* BaCa2Ge3O9 (P-1): r2SCAN nearest-neighbour bond length d(Ge–O) 1.70 angstrom, nearest-neighbour bond length d(Ca–O) 2.32 angstrom, nearest-neighbour bond length d(Ba–O) 2.51 angstrom
* SrMg<sub>2</sub> (No. 227): r2SCAN Mg–Mg nearest-neighbor distance 3.22 angstrom, nearest-neighbour bond length d(Sr–Mg) 3.78 angstrom
* KTlCl<sub>4</sub> (No. 88): r2SCAN+rVV10 nearest-neighbour bond length d(Tl–Cl) 2.46 angstrom, nearest-neighbour bond length d(K–Cl) 3.14 angstrom
* Rb<sub>2</sub>CeMnO<sub>4</sub> (No. 10): r2SCAN+U nearest-neighbour bond length d(Ce–O) 2.20 angstrom, nearest-neighbour bond length d(Mn–O) 2.26 angstrom, nearest-neighbour bond length d(Rb–O) 2.84 angstrom
* YMg<sub>6</sub>Ag<sub>6</sub> (No. 71): r2SCAN Ag–Ag nearest-neighbor distance 2.78 angstrom, nearest-neighbour bond length d(Mg–Ag) 2.80 angstrom, nearest-neighbour bond length d(Y–Mg) 3.24 angstrom
* CrMo<sub>2</sub>S<sub>4</sub> (No. 15): r2SCAN nearest-neighbour bond length d(Mo–S) 2.35 angstrom, nearest-neighbour bond length d(Cr–S) 2.46 angstrom
* Ba<sub>2</sub>GdInSe<sub>5</sub> (No. 36): r2SCAN+rVV10 nearest-neighbour bond length d(In–Se) 2.52 angstrom, nearest-neighbour bond length d(Gd–Se) 2.78 angstrom, nearest-neighbour bond length d(Ba–Se) 3.26 angstrom
* LaFe<sub>2</sub>SnO<sub>6</sub> (No. 1): r2SCAN+U nearest-neighbour bond length d(Fe–O) 1.96 angstrom, nearest-neighbour bond length d(Sn–O) 2.06 angstrom, nearest-neighbour bond length d(La–O) 2.34 angstrom
* SrPaS<sub>3</sub> (No. 62): r2SCAN nearest-neighbour bond length d(Pa–S) 2.72 angstrom, nearest-neighbour bond length d(Sr–S) 2.93 angstrom
* KHgAuS<sub>2</sub> (No. 13): r2SCAN+rVV10 nearest-neighbour bond length d(Au–S) 2.31 angstrom, nearest-neighbour bond length d(Hg–S) 2.63 angstrom, nearest-neighbour bond length d(K–S) 3.18 angstrom
* LiGd<sub>4</sub>CuO<sub>8</sub> (No. 65): r2SCAN nearest-neighbour bond length d(Cu–O) 1.85 angstrom, nearest-neighbour bond length d(Li–O) 2.03 angstrom, nearest-neighbour bond length d(Gd–O) 2.27 angstrom
* Tl2MnBr5 (P4/mmm): r2SCAN+U+rVV10 nearest-neighbour bond length d(Mn–Br) 2.53 angstrom, nearest-neighbour bond length d(Tl–Br) 3.57 angstrom
* Li<sub>2</sub>V<sub>6</sub>O<sub>13</sub> (No. 12): r2SCAN+U nearest-neighbour bond length d(V–O) 1.64 angstrom, nearest-neighbour bond length d(Li–O) 1.96 angstrom
* Nb<sub>2</sub>PdAu (No. 123): r2SCAN Nb–Nb nearest-neighbor distance 2.82 angstrom, nearest-neighbour bond length d(Pd–Au) 2.82 angstrom
* Co<sub>3</sub>Ir (No. 221): r2SCAN Co–Co nearest-neighbor distance 2.57 angstrom, nearest-neighbour bond length d(Co–Ir) 2.57 angstrom
* V<sub>4</sub>Rh<sub>3</sub>Ir<sub>2</sub> (No. 12): r2SCAN nearest-neighbour bond length d(V–Rh) 2.59 angstrom, nearest-neighbour bond length d(V–Ir) 2.62 angstrom